Calculated properties

1. MoHfC (space group P3m1), N_C, on 1 of 9 sublattice sites: PBE lattice constant a 3.135 Å, unit-cell parameter c 4.988 Å, average distance from the impurity site to the 6 nearest atoms 2.197 Å, volume change per atom -0.255 %
2. GeSi2O6 (space group C2): LDA lattice constant a 8.521 Å, lattice constant b 4.849 Å, unit-cell parameter c 5.448 Å
3. GeSi3 (space group Imm2): PBEsol lattice constant a 3.869 Å, lattice constant b 12.76 Å, unit-cell parameter c 6.685 Å, crystallographic density Dx 3.157 g/cm3, average distance from each atom to its closest neighbor 2.362 Å, closest contact distance among atoms other than hydrogen 2.353 Å
4. GaAlIn3Y3N8 (space group Cm): LDA lattice constant a 21.06 Å, lattice constant b 3.256 Å, unit-cell parameter c 5.652 Å, crystallographic density Dx 7.058 g/cm3, average distance from each atom to its closest neighbor 2.225 Å, β (conventional cell) 95.33 °
5. FeSe (iron(II) selenide) (space group P4/nmm), Sb_Se, 12.5% Sb-doped: rev-vdW-DF2 (remark: doubtful) lattice constant a 3.629 Å, unit-cell parameter c 5.652 Å, average distance from the impurity site to the 4 nearest atoms 2.511 Å, volume change per atom 2.477 %
6. Cu5Na3O4 (space group Cm): PBEsol lattice constant a 5.733 Å, lattice constant b 6.047 Å, unit-cell parameter c 9.541 Å
7. NbVN2 (space group P3m1): PBE lattice constant a 3.106 Å, unit-cell parameter c 5.721 Å, crystallographic density Dx 5.972 g/cm3, average distance from each atom to its closest neighbor 1.908 Å, min. internuclear distance 1.838 Å
8. TiWN (space group Cm): LDA lattice constant a 5.060 Å, lattice constant b 8.777 Å, unit-cell parameter c 4.726 Å, β (conventional cell) 90.22 °